Calculated properties

Mg2Cd2Nb2O9 (P-3c1) by r2SCAN+rVV10 → volume per atom 11.8 Å3/atom
NaTl2AlF6 (Fm-3m, cubic) by DD-r2SCANH with spin-orbit coupling → calculated band gap 7.05 eV
ThIrSb (P-62m, hexagonal) by r2SCAN meta-GGA → volume per atom 23.2 Å3/atom
Zn2Mo3O8 (P63mc) by r2SCAN+U → net spin moment 0.00 μ_B/atom
CaNiBN (P4/nmm, tetragonal) by r2SCAN+rVV10 → ΔHf -1.01 eV/atom
RbCaI3 (Pnma, orthorhombic) by r2SCAN meta-GGA → net spin moment 0.00 μ_B/atom
chalcopyrite-type LiPN2, temperature: 300, doping: 19 by a constant relaxation time in r2SCAN → Seebeck coefficient at 300 K and an electron concentration of 10¹⁹ cm⁻³ in the constant relaxation time approximation -201 uV/K, thermopower at 300 K for 10¹⁹ cm⁻³ hole doping within the constant scattering time approximation 455 uV/K
Na2GeBr4 (Fmm2) by r2SCAN meta-GGA → high-frequency relative permittivity 3.77